Calculated properties

Crystal & System & Method & Remark & Thermodynamic threshold (T = 0 K) [eV] \\
\hline
reaction AlF$_2$(g) + e⁻ → AlF⁺(g) + F⁻(g) + e⁻ & - & ωB97M-V//ωB97X-D3(BJ) & not checked against measurements & 10.73 \\
gas-phase dissociative electron attachment e⁻ + GeMe2Br2 → GeMeBr2 + CH3⁻ & - & PBE0-D3(BJ)//ωB97X-D3(BJ) & not checked against measurements & 3.26 \\
gas-phase electron-impact dissociative ionization e + HOCH$_2$CH$_2$OH → CH$_2$OH⁺ + CH$_2$OH + 2e & parent molecule: ethylene glycol & B2GP-PLYP-D3(BJ)//ωB97X-D3(BJ) & this method's mean absolute error is over its lab check's limit & 11.00 \\
gas-phase dissociative ionization e⁻ + FeCp(CO) → Fe(CO)⁺ + Cp + 2 e⁻ & - & r2SCAN-D4//ωB97X-D3(BJ) & not checked against measurements & 11.09 \\
dissociative electron attachment to gas-phase SF$_5$Cl yielding F⁻ and SF$_4$Cl & - & PBE0-D3(BJ)//ωB97X-D3(BJ) & not checked against measurements & 0.51 \\
gas-phase dissociative electron attachment e⁻ + GaMe2(OEt) → GaMe2 + OEt⁻ & - & B2GP-PLYP-D3(BJ)//ωB97X-D3(BJ) & not checked against measurements & 2.52 \\
gas-phase ion-pair formation e⁻ + ZnCl2(NCMe) → ZnCl2⁻ + MeCN⁺ + e⁻ & NCMe: acetonitrile & ωB97M-V//ωB97X-D3(BJ) & not checked against measurements & 11.38 \\
gas-phase ion-pair formation e⁻ + GaMe2(OCH2CF3) → GaMe(OCH2CF3)⁺ + CH3⁻ + e⁻ & - & B2GP-PLYP-D3(BJ)//ωB97X-D3(BJ) & not checked against measurements & 9.73 \\
the gas-phase dissociative ionization e⁻ + Rh(Me-amd)2 → Rh(Me-amd) + Me-amd⁺ (rearranged) + 2 e⁻ & Me-amd: N,N'-dimethylacetamidinato & PBE0-D3(BJ)//ωB97X-D3(BJ) & not checked against measurements; a ground state's spin is unsure & 12.18 \\
the gas-phase ion-pair formation e⁻ + Pd(CO) → Pd⁻ + CO⁺ + e⁻ & - & PBE0-D3(BJ)//ωB97X-D3(BJ) & not checked against measurements & 15.37 \\
gas-phase dissociative electron attachment e⁻ + Sn(OH)(acac) → Sn(OH)⁻ + acac & acac: acetylacetonato & r2SCAN-D4//ωB97X-D3(BJ) & not checked against measurements & 2.93 \\
the gas-phase ion-pair formation e⁻ + CoH(CO) → Co(CO)⁺ + H⁻ + e⁻ & - & B2GP-PLYP-D3(BJ)//ωB97X-D3(BJ) & not checked against measurements & 9.34 \\
gas-phase dissociative electron attachment e⁻ + Zr(OMe)3 → Zr(OMe)2 + OCH3⁻ & - & CCSD(T)//ωB97X-D3(BJ) & not checked against measurements; a ground state's spin is unsure & 3.69 \\
gas-phase dissociative electron attachment e⁻ + BMe2(NH2) → BMe2 + NH2⁻ & - & PBE0-D3(BJ)//ωB97X-D3(BJ) & not checked against measurements & 5.13 \\
gas-phase dissociative electron attachment e⁻ + C3F8 → i-C3F7 + F⁻ & parent molecule: octafluoropropane & PBE0-D3(BJ)//ωB97X-D3(BJ) & not checked against measurements & 1.58 \\
gas-phase dissociative ionization e⁻ + Ir(acac)(C4H6) → Ir(acac) + 1,3-C4H6⁺ + 2 e⁻ & acac: acetylacetonato, ligand: butadiene & r2SCAN-D4//ωB97X-D3(BJ) & not checked against measurements & 12.86 \\
the gas-phase dissociative ionization e⁻ + Cu(nacnac)(NH3) → Cu(nacnac) + NH3⁺ + 2 e⁻ & nacnac: N,N'-dimethyl-2,4-pentanediiminato & r2SCAN-D4//ωB97X-D3(BJ) & not checked against measurements & 10.72 \\
gas-phase dissociative electron attachment e⁻ + 1,3-C4H6 → CH2CHCCH2⁻ + H & parent molecule: 1,3-butadiene & PBE0-D3(BJ)//ωB97X-D3(BJ) & not checked against measurements & 3.48 \\
gas-phase dissociative electron attachment e⁻ + InH3(PMe3) → InH3⁻ + PMe3 & - & ωB97M-V//ωB97X-D3(BJ) & not checked against measurements & 0.32 \\
dissociative (e,2e) reaction of gas-phase MnH$_2$ leading to neutral MnH and the H⁺ ion & - & CCSD(T)//ωB97X-D3(BJ) & not checked against measurements; a ground state's spin is unsure & 16.59 \\
gas-phase dissociative ionization e⁻ + Sb(OMe)2 → Sb(OMe)⁺ + OCH3 + 2 e⁻ & - & CCSD(T)//ωB97X-D3(BJ) & not checked against measurements & 10.61 \\
gas-phase dissociative electron attachment e⁻ + Ga(EtCp)Me → GaMe + EtCp⁻ & - & r2SCAN-D4//ωB97X-D3(BJ) & not checked against measurements & -0.29 \\
gas-phase dissociative ionization e⁻ + SiMe2(SMe) → SiMe(SMe) + CH3⁺ + 2 e⁻ & - & r2SCAN-D4//ωB97X-D3(BJ) & not checked against measurements & 12.36 \\
the gas-phase ion-pair formation e⁻ + WSCl2 → WCl2⁺ + S⁻ + e⁻ & - & r2SCAN-D4//ωB97X-D3(BJ) & not checked against measurements; a ground state's spin is unsure & 11.52 \\